First-principles data

| crystal | space group | case | theory | result |
|---|---|---|---|---|
| tetragonal PtGaSi | P4/nmm, #129 | (101) face, 10.1 Å film | r2SCAN meta-GGA | surface energy γ 1.01 J m-2 |
| Sb2SSeTe | Pm | - | r2SCAN+D3(BJ) | E<sub>f</sub> -0.24 eV per atom |
| CaLa4Te5 | I4/mmm | (100) surface, 9.0 Å film | r2SCAN meta-GGA | WF 2.74 eV |
| monoclinic ordered Ga<sub>0.75</sub>Al<sub>1.25</sub>NP | Pm, #6 | - | DFT-LDA | computed energy gap between occupied and unoccupied states 0.000 eV |
| tetragonal Sc<sub>2</sub>Pd<sub>8</sub>Te | P4/mmm, #123 | Y on the Sc site, 1 in 6 | r2SCAN meta-GGA | DOS within ~0.4 eV of E<sub>F</sub> 0.292 states/eV per atom |
| rhombohedral CdPbO<sub>3</sub> | R-3, #148 | - | HSE06 hybrid DFT | computed max. energy gap near E<sub>F</sub> 1.282 eV; computed energy gap between occupied and unoccupied states 1.282 eV |
| B82-Zr<sub>2</sub>Al | P6<sub>3</sub>/mmc, #194 | - | GGA-PBEsol | DOS within ~0.4 eV of E<sub>F</sub> 0.953 states/eV per atom; Voigt–Reuss–Hill shear modulus 57.30 GPa; Young's modulus (Voigt–Reuss–Hill average) 146.5 GPa; elastic stiffness constant C<sub>11</sub> 187.9 GPa; elastic stiffness constant C<sub>12</sub> 93.07 GPa; elastic stiffness constant C<sub>13</sub> 56.81 GPa |
| rhombohedral BFO (BiFeO<sub>3</sub>) | R-3, #148 | Sb on the Bi site, 1 in 8 | vdW-DF-cx | computed max. energy gap near E<sub>F</sub> 0.323 eV; computed energy gap between occupied and unoccupied states 0.323 eV |